Simulation summary

- fluorine-passivated wurtzite ZnO(10-10) with 11.9 fluorine atoms per nm², ligand transfer F* + Zn(acac)2 → acac* + ZnF(acac), which hands acac to a top Zn atom (originally bonded to 4 F and 1 O), cell area 1.34 nm²: r2SCAN+rVV10 (remark: this method missed its lab check on barriers; a higher saddle may lie on the way; a lower path may exist; crowded by its periodic images; the saddle may be that of another motion; the surface is metastable, as it has a lower form) Ea from the adsorbed state 0.59 eV, TS energy relative to separated reactants -0.93 eV, Ea,rev (from the adsorbed products) 1.23 eV
- Pt (Fm-3m), Cr on Pt's site at the 1/2⟨110⟩ 60° dislocation, Burgers vector 1/2⟨110⟩, line along ⟨110⟩, glide plane (111), one defect per 8.3 Å of line: r2SCAN on PBEsol geometries (remark: this method missed its lab check in other metals) binding energy to the dislocation (positive = attractive) 0.00 eV